Calculated properties

CH3NC(CH3)(O)NCH3* dissociation into CH3NC(CH3)O* and CH3N* on Rh(111) by rev-vdW-DF2 (remark: this method missed its lab check) → reaction barrier measured from the adsorbed reactant 0.27 eV
clean Pt(111), HfCl4 adsorbed on a full inhibitor layer of ethanol (bound by EtOH → C2H5O* + ½ H2; 4.2 per nm²), 1.67 nm² cell by transition-state theory on r2SCAN+rVV10 (remark: not checked against measurements; the reference layer relaxed to a lower form; with estimated vibrations) → kB T² d ln k_des/dT for molecular desorption at 250 °C 1.60 eV, log10 of the pre-exponential factor for molecular desorption in s⁻¹ at 250 °C 17.2, log10[k_des,mol (s⁻¹)] at 150 °C -1.8, log10[k_des,mol (s⁻¹)] at 250 °C 1.8, log10[k_des,mol (s⁻¹)] at 350 °C 4.3
*CH2C(CH)C(CH2)CH2 → *CH2C(C)C(CH2)CH2 + *H on RuAl(100) (Al-terminated) by harmonic transition-state theory on RPBE//rev-vdW-DF2 → 200 °C forward rate constant, log10(k/s⁻¹) -2.7, 300 °C forward rate constant, log10(k/s⁻¹) 0.2, 400 °C forward rate constant, log10(k/s⁻¹) 2.2, log10(k_rev/s⁻¹) at 300 °C, per site at unit coverages 5.9
bare CoSi2(111), ending in a Si-Co-Si trilayer, O atom (bonded to C, and to Si of the surface) of intact adsorbed acetic acid, coverage 0.91 per nm² by r2SCAN on r2SCAN+rVV10 geometries (remark: at best metastable, as a reacted form is lower) → ground-state q_Bader(O) -1.36 e, Q_Bader of O (final state, incl. core-hole charge) -0.83 e, number of electrons gained by the adsorbate on core-hole formation from Bader analysis, which overestimates the charge transfer 0.59
amorphous TiO2 with 4.1 OH per nm², carrying the product of O-H* + MoF6 → O-MoF5* + HF (with that O pulled off the surface in the product's settled form), H2 adsorbed, 1.46 nm² cell by rev-vdW-DF2//r2SCAN+rVV10 (remark: not checked against measurements; one patch of a glass that a learned potential made; the precursor's own reaction is doubtful; the reference surface relaxed to a lower form) → molecular ΔE_ads (negative for binding) -0.02 eV
HCO adsorbed on Ir(211) by RPBE//rev-vdW-DF2 (remark: the same calculation in rev-vdW-DF2 missed its lab check) → ΔE_form with CH4, H2O and H2 gases as the energy reference 1.18 eV
P(NMe2)3 adsorbed on bare Cu(111), coverage 1.14 per nm², intact by r2SCAN+rVV10 → min. d(P–Cu), adsorbate P to surface Cu 2.30 angstrom, largest-magnitude change in P-N bond length on adsorption (signed) -0.029 angstrom
a-InGaZnO4, O atom (of a hydroxyl; neighbours Zn at 2.00 Å (which has 4 O), Zn at 2.03 Å (4 O), Zn at 2.04 Å (4 O); H at 0.978 Å; 0.98 Å from the defect) at interstitial H (charge +1; as a hydroxyl; nearest metals Zn at 2.3 Å, Zn at 2.6 Å, Zn at 2.6 Å, Zn at 2.7 Å and Ga at 2.8 Å), 1 eV broadening, energy scale calibrated to ZnO's measured peak by LAK with a full core hole on r2SCAN geometries (remark: such values missed their lab check; a learned potential made the glass) → oxygen K-edge XAS onset (0.25 Mb cross-section threshold) 533.76 eV, spectral centroid Ec of the oxygen K-edge absorption in the range 528 to 548 eV 539.58 eV, position of the only O K-edge absorption peak 538.0 eV
Au1 Ga1 Li2 in F-43m, r2SCAN structure by r2SCAN+SOC + Boltzmann transport with a constant mean free path (remark: the same calculation in r2SCAN missed its lab check) → apparent carrier density 1/(e·abs(⟨RH⟩)) at 295 K 11.1 ×10²² cm⁻³, Hall mobility per nanometre of carrier mean free path (T = 295 K) 0.616 cm²/Vs
gallium mononitride, gallium-site sodium (NaGa), net spin 3 μB at charge +1 and 2 μB at charge 0 by r2SCAN meta-GGA (remark: the spin is unsure; such values missed their lab check) → relaxation energy in charge state +1, from the equilibrium geometry of charge state 0 0.26 eV, S (q = +1, from the q = 0 geometry) 5.8, effective phonon energy at charge +1, +1/0 configuration coordinate 28 meV, relaxation energy in charge state 0, from the equilibrium geometry of charge state +1 0.28 eV, S (q = 0, from the q = +1 geometry) 5.4, effective phonon energy at charge 0, +1/0 configuration coordinate 34 meV
the gas-phase dissociative ionization e⁻ + BH2(OtBu) → BH2 + OtBu⁺ (rearranged) + 2 e⁻ by CCSD(T)//ωB97X-D3(BJ) (remark: not checked against measurements) → thermochemical threshold Eth(0 K) 11.98 eV
rhodium in place of an tungsten atom in amorphous W50Si20N30, mean over sites by PBEsol on r2SCAN geometries (remark: not checked against measurements; a learned potential made the glass) → substitutional formation energy referenced to bulk Rh and bulk W 0.34 eV
amorphous In-Zn oxide (In:Zn = 2:1), O atom (bonded to 4 In; 3.49 Å from the defect) at interstitial H (charge -1; as H on metal; nearest metals Zn at 1.6 Å, In at 2.1 Å, In at 3.1 Å, In at 3.6 Å and Zn at 3.6 Å) by LAK on r2SCAN geometries (remark: such values missed their lab check; a learned potential made the glass; usually not the lowest form at this charge; the sign means little, as η is near 1) → C_Q(¹⁷O) 1.99 MHz
gas-phase reaction HfCpCl3 + SiF(OSiH3)3 → HfCl3F + Si(OSiH3)3(cyclo[CHCHCHCHCH]), second reactant: a molecular model of a fluoride; surface modeled: silica by transition-state theory with Eckart tunneling on PW6B95-D3(BJ)//ωB97X-D3(BJ) (remark: not checked against measurements) → decadic logarithm of the reaction rate constant in cm³ per molecule per second at 100 °C in the high-pressure limit -41.0, decadic logarithm of the reaction rate constant in cm³ per molecule per second at 200 °C in the high-pressure limit -36.0, decadic logarithm of the reaction rate constant in cm³ per molecule per second at 300 °C in the high-pressure limit -32.7, decadic logarithm of the reaction rate constant in cm³ per molecule per second at 400 °C in the high-pressure limit -30.3
clean Mo(110), reaction MoCl5 → MoCl4* + Cl* at a full inhibitor layer of methanethiol (bound by MeSH → CH3S* + ½ H2; 7.8 per nm²), 1.54 nm² cell by optB88-vdW//r2SCAN+rVV10 (remark: not checked against measurements; an unconfirmed saddle) → ΔETS (vs. separated reactants) -0.83 eV
Al1 C1 Ti2 in P6_3/mmc, titanium-site copper (CuTi) by r2SCAN meta-GGA (remark: not checked against measurements) → Cu impurity formation energy, referenced to bulk Cu and bulk Ti 3.35 eV
(La, Sb) co-doped anatase TiO2 (1 La_Ti + 1 Sb_Ti in 8 f.u.), lowest arrangement found, stress-free, space group P1, the ideal anatase cell's axes a ≤ b by DFT-LDA (remark: not checked against measurements; includes local shifts around the defects) → average polar shift of Ti in the a direction 0.028 angstrom, average Ti polar off-centering along b 0.008 angstrom, avg. Ti polar shift ∥ c 0.049 angstrom
beta-trisilicon tetranitride in P6_3/m, nitrogen-site arsenic (AsN), charge +1, spin 1/2, on the N site with 3 Si at a mean 1.73 Å, about C3h symmetry, nucleus: Si with 4 N at 1.72 to 1.74 Å, 4.39 Å from the atom with the most spin, mean of 6 alike by HSE06 hybrid DFT (remark: this charge is never the stable one; the isotropic part lacks core polarization) → ²⁹Si A-tensor principal component of least magnitude -0.80 MHz, intermediate-magnitude principal value of the ²⁹Si hyperfine tensor -0.91 MHz, ²⁹Si HF tensor principal value Aii (largest in magnitude) -1.68 MHz
gaseous Ru(CO)4(PEt3) by PBE0-D3(BJ) → dipole moment 5.70 D, energy of the highest-lying occupied molecular orbital -6.16 eV, computed ΔE_HOMO-LUMO 5.49 eV, zero-point vibrational correction 616.6 kJ/mol, S°_298 626 J/(mol K), harmonic frequency of the strongest IR band 2044 cm-1
alpha-quartz silicon(IV) oxide in P3_221, complex of silicon-site carbon and silicon-site gallium (CSi–GaSi), charge 0, spin 1/2, about C1 symmetry, nucleus: O with 1 Si at 1.66 Å, with the most spin by r2SCAN on HSE06 geometries (remark: in a test radical the isotropic part was over 25% off the all-electron value) → isotropic ¹⁷O hyperfine constant A_iso -91.8 MHz, b(¹⁷O) in A∥ = a + 2b -133 MHz
bimolecular gas-phase abstraction step CH3 + TaI5 → CH3I + TaI4 by ωB97M-V//ωB97X-D3(BJ) (remark: this method missed its lab check on transition metals' reaction enthalpies; strong spin-orbit coupling is left out) → ΔH of reaction at 298 K -80.3 kJ/mol, reaction Gibbs free energy (T = 100 °C, p = 1 bar) -90.0 kJ/mol, reaction Gibbs free energy (T = 200 °C, p = 1 bar) -92.4 kJ/mol, reaction Gibbs free energy (T = 300 °C, p = 1 bar) -94.5 kJ/mol, reaction Gibbs free energy (T = 400 °C, p = 1 bar) -96.5 kJ/mol
a-Ga2O3, Ga atom (with a share of the trapped electrons; neighbours O at 1.88, 1.97 and 1.99 Å; nearest metal Ga at 2.67 Å; 1.55 Å from the defect) at an O vacancy (charge 0; the missing O was bonded to 3 Ga; nearest metals Ga at 1.5 Å, Ga at 1.6 Å, Ga at 2.2 Å, Ga at 3.4 Å and Ga at 3.5 Å) by LAK on r2SCAN geometries (remark: such values missed their lab check; a learned potential made the glass) → ⁷¹Ga quadrupole coupling constant (C_Q) -28.3 MHz, asymmetry ηQ of the quadrupole coupling tensor 0.35
amorphous oxide of Ga and Zn in the atomic ratio 5:1, O atom (bonded to 2 Ga and 1 Zn; 2.08 Å from the defect) at interstitial H (charge +1; as a hydroxyl; nearest metals Ga at 2.5 Å, Ga at 2.5 Å, Zn at 2.6 Å, Zn at 2.9 Å and Ga at 3.1 Å) by LAK on r2SCAN geometries (remark: such values missed their lab check; a learned potential made the glass) → C_Q(¹⁷O) 4.94 MHz
Mo(NMe2)4 adsorbed on Si0.5Ge0.5(100)-(2×1), with one H on each dimer atom, coverage 0.82 per nm², intact by HSE06-D3//r2SCAN+rVV10 (remark: not checked against measurements; the gap nearly closes, so it's sensitive to the cell and method; one random arrangement of the alloy) → electronic adsorption energy ΔE_ads, exothermic negative -0.89 eV